{"formula": "CoPt3Ni3", "case": "(010) film, about 7 Å thick (on the ordered crystal's own axes), with Ru for the outermost Pt", "xc": "hybrid DFT (HSE06)", "total magnetic moment per atom [μB/atom]": 1.0}
{"formula": "Li2RuBr6", "sg": "P-31m, No. 162", "case": "2D sheet, 1 layer", "xc": "DFT-LDA", "total magnetic moment per atom [μB/atom]": 0.2}
{"formula": "VTe2", "sg": "R3m, No. 160", "case": "2D sheet, 1 layer", "xc": "vdW-DF2", "total magnetic moment per atom [μB/atom]": 0.3}
{"formula": "orthorhombic BiMnO3(001) surface", "case": "5.4 Å film", "xc": "r2SCAN+rVV10", "total magnetic moment per atom [μB/atom]": 0.8}
{"formula": "Mg2Eu(10-10) surface", "sg": "P6_3/mmc, No. 194", "case": "5.4 Å film", "xc": "DFT (PBEsol)", "total magnetic moment per atom [μB/atom]": 2.5}
{"formula": "ScIrCoSn", "sg": "F-43m, No. 216", "xc": "DFT (r2SCAN)", "total magnetic moment per atom [μB/atom]": 0.3}
{"formula": "OsHBrCl5", "sg": "Cm, No. 8", "xc": "DFT-LDA", "total magnetic moment per atom [μB/atom]": 0.0}
{"formula": "PuSb", "sg": "Fm-3m", "case": "(001) surface, 6.2 Å film", "xc": "HSEsol", "total magnetic moment per atom [μB/atom]": 2.5}
{"formula": "MnAl", "sg": "P4/mmm, No. 123", "xc": "rVV10", "total magnetic moment per atom [μB/atom]": 1.1}
{"formula": "CrSbS3(001) surface", "sg": "Pnma, No. 62", "case": "18.8 Å film", "xc": "mBEEF", "total magnetic moment per atom [μB/atom]": 0.6}
{"formula": "CrAl8(001) surface", "sg": "I4/mmm, No. 139", "case": "7.8 Å film", "xc": "DFT-LDA", "total magnetic moment per atom [μB/atom]": 0.3}
{"formula": "Pt3Ag2", "case": "(0001) film, about 12 Å thick, with Ni for the outermost Pt", "xc": "DFT (r2SCAN)", "total magnetic moment per atom [μB/atom]": 0.3}
{"formula": "Nb4W3Mo4", "case": "(110)-oriented film, about 9 Å thick (on the ordered crystal's own axes), with Co for the outermost W", "xc": "DFT-LDA", "total magnetic moment per atom [μB/atom]": 0.0}
{"formula": "CoNi4Cu", "sg": "P4/mmm, No. 123", "xc": "hybrid DFT (HSE06)", "remark": "doubtful: the cells may be in different spin or electronic states, so their differences needn't come from the stated change", "total magnetic moment per atom [μB/atom]": 0.8}
{"formula": "NpRu2Si2", "sg": "I4/mmm, No. 139", "xc": "DFT-LDA", "total magnetic moment per atom [μB/atom]": 0.7}
{"formula": "UCu2Ge2(100) surface", "sg": "I4/mmm, No. 139", "case": "6.0 Å film", "xc": "DFT (r2SCAN)", "total magnetic moment per atom [μB/atom]": 0.7}
{"formula": "Fe2Pt2PdNi2", "sg": "C2/m", "case": "(001) surface, 11.7 Å film", "xc": "DFT (PBEsol)", "total magnetic moment per atom [μB/atom]": 1.2}
{"formula": "GdPt2In(10-10) surface", "sg": "P6_3/mmc, No. 194", "case": "3.9 Å film", "xc": "DFT (r2SCAN)", "total magnetic moment per atom [μB/atom]": 1.8}
{"formula": "Y2Fe3Al", "sg": "P63/mmc", "case": "(10-10) surface, 4.5 Å film", "xc": "vdW-DF2", "total magnetic moment per atom [μB/atom]": 0.9}
{"formula": "TiNi8(110) surface", "sg": "I4/mmm, No. 139", "case": "15.8 Å film", "xc": "DFT (r2SCAN)", "total magnetic moment per atom [μB/atom]": 0.4}
{"formula": "KReCl6", "sg": "Fm-3m, No. 225", "xc": "DFT (r2SCAN)", "total magnetic moment per atom [μB/atom]": 0.2}
{"formula": "MgMnSi", "sg": "P4/nmm", "case": "(100) surface, 9.5 Å film", "xc": "DFT (r2SCAN)", "total magnetic moment per atom [μB/atom]": 1.1}
{"formula": "MgFeO2", "sg": "P4/mmm, No. 123", "xc": "DFT (PBEsol)", "total magnetic moment per atom [μB/atom]": 1.0}
{"formula": "MgFe4Rh5", "sg": "P4/mmm", "case": "(110) surface, 6.3 Å film", "xc": "hybrid DFT (HSE06)", "total magnetic moment per atom [μB/atom]": 1.9}
{"formula": "VSnSe4", "sg": "C2/m, No. 12", "case": "2D sheet, 2 layers", "xc": "rVV10", "total magnetic moment per atom [μB/atom]": 0.2}
{"formula": "VAu3(10-10) surface", "sg": "P6_3/mmc, No. 194", "case": "9.9 Å film", "xc": "MS1", "remark": "not the ground state", "total magnetic moment per atom [μB/atom]": 0.7}
{"formula": "ErPd2In", "sg": "Fm-3m", "xc": "WC", "total magnetic moment per atom [μB/atom]": 0.6}
{"formula": "L21 MnPd2In(110) surface", "case": "8.9 Å film", "xc": "AM05", "total magnetic moment per atom [μB/atom]": 1.1}
{"formula": "MnPt2Al", "sg": "P4/mmm", "xc": "DFT-LDA", "remark": "not the ground state", "total magnetic moment per atom [μB/atom]": 1.0}
{"formula": "RhCoPt2(11-20) surface", "sg": "R-3m, No. 166", "case": "5.4 Å film", "xc": "HSEsol", "total magnetic moment per atom [μB/atom]": 1.2}
{"formula": "Fe5Sn(10-10) surface", "sg": "P-3m1, No. 164", "case": "3.5 Å film", "xc": "HISS", "total magnetic moment per atom [μB/atom]": 2.7}
{"formula": "TiV5Ag8", "sg": "Amm2, No. 38", "xc": "DFT (PBEsol)", "remark": "doubtful", "total magnetic moment per atom [μB/atom]": 0.1}